compound, case, theory, remark, result
nitrogen diffusion along the Σ=5 (001) twist boundary of face-centred cubic Cu, -, DFT-PBEsol, the same calculation in r2SCAN missed its lab check; may depend on the cell's width, "activation energy for diffusion along [310] (including any defect formation energy) 0.49 eV; activation energy for diffusion along [-130] (including any defect formation energy) 0.50 eV; activation energy in the easiest direction minus the bulk value -0.59 eV; lowest grain-boundary diffusion activation energy relative to bulk, including the segregation energy -1.26 eV"
clean Si0.5Ge0.5(100)-p(2×2) surface with buckled dimers, "one impact of a neutral 50 eV Ar atom, normal incidence (polar angle 0°), aim point 0.1 Å from the centre of the widest inter-atomic gap at the top, impact parameters 0.51 Å to Ge 2.9 Å below the top and 1.52 Å to Ge 4.3 Å below the top, slab temperature 0 K", r2SCAN molecular dynamics, "not checked against measurements; the slab is thin for this impact; one trajectory, not a mean", kinetic energy Ek of Ar after scattering from the surface 9.37 eV; reflected Ar energy as a percentage of its incident energy 18.7 %; angle between the outgoing direction of the reflected Ar and the surface normal 17 deg; angular deflection of the scattered argon from its initial direction 163 deg
tetragonal BaTiO3, Ir replacing Ba (IrBa), DFT-r2SCAN, the perfect host is probably unstable at 0 K, "shortest Ir–O separation, defect charge +5 1.70 angstrom; Δr(Ir) from the lattice site, q = +5 0.98 angstrom; shortest Ir–O separation, defect charge +4 1.74 angstrom; Δr(Ir) from the lattice site, q = +4 0.95 angstrom; shortest Ir–O separation, defect charge +3 1.93 angstrom; Δr(Ir) from the lattice site, q = +3 0.96 angstrom"
[Ir(H2O)6]³⁺(aq) + C2H4NO2⁻(aq) ⇌ [Ir(C2H4NO2)(H2O)4]²⁺(aq) + 2 H2O, "ligand, in any protonation state: glycinate", LC-ωPBE-D3(BJ)/SMD//B3LYP-D4 with no outer waters, the same calculation in ωB97M-V/SMD missed its lab check; the method's mean absolute error on like measurements is 10.4 log units, log₁₀ K_bind (25 °C) 32.0